{"formula": "monoclinic zinc molybdate", "sg": "P21/c, No. 14", "case": "-1% equibiaxial strain in (001)", "xc": "r2SCAN", "energy relative to the unstrained cell [meV/atom]": 0.193, "mean in-plane stress, positive in tension [GPa]": -0.111}
{"formula": "cubic Tl3SO4F", "sg": "P-43m, No. 215", "xc": "HSE06", "formation energy [eV/atom]": -1.43}
{"formula": "rhombohedral MgHg3S2Te2", "sg": "R3m, No. 160", "xc": "PBEsol", "formation energy [eV/atom]": -0.30}
{"formula": "Ti4AlN2S", "sg": "P-6m2", "xc": "r2SCAN", "volume [Å³/atom]": 12.6}
{"formula": "WRu2Ir", "sg": "Ama2", "xc": "r2SCAN", "resistivity at 300 K [μΩ cm]": 17.9}
{"formula": "AlRhF6", "sg": "R-3", "case": "+1.5% uniaxial strain along [1-100]", "xc": "r2SCAN", "remark": "without LO-TO splitting", "highest zone-center phonon [cm-1]": 659}
{"formula": "NbCoNiSi2", "sg": "I-4m2", "xc": "PBEsol", "density of states within about 0.2 eV of the Fermi level [states/eV per atom]": 0.689, "spin polarisation near the Fermi level [%]": 11.23, "shear modulus (Hill average) [GPa]": 100.3, "Young's modulus (Hill average) [GPa]": 260.4, "elastic constant C11 [GPa]": 310.5, "elastic constant C12 [GPa]": 165.3}
{"formula": "trigonal ordered Cd0.5Zn0.5S", "sg": "P3m1, No. 156", "xc": "PBEsol", "remark": "doubtful", "mean electronic relative permittivity": 6.223, "long-wavelength refractive index (mean over directions)": 2.494}
{"formula": "Na3YO3", "sg": "Pm-3m", "xc": "PET-OMAD-S (machine-learned potential)", "shear modulus (Hill average) [GPa]": 56.93, "Young's modulus (Hill average) [GPa]": 140.5, "elastic constant C11 [GPa]": 183.7, "elastic constant C12 [GPa]": 40.03, "elastic constant C44 [GPa]": 48.69, "Poisson's ratio (Hill average)": 0.234}
{"formula": "BaSr2Mg2O5", "sg": "C2/m", "xc": "rigid-ion Morse (force field)", "volume [Å³/atom]": 14.6}
{"formula": "cubic Cr7Ge", "sg": "Pm-3, No. 200", "case": "(001) biaxial strain, ε∥ = +1%, ε⊥ = 0", "xc": "PET-OMat-S (machine-learned potential)", "lowest optical phonon at the zone centre (negative if imaginary) [cm⁻¹]": 145.8}
{"formula": "Ba2PtO4", "sg": "Cmmm", "xc": "SG4", "remark": "without LO-TO splitting", "highest zone-center phonon [cm-1]": 519}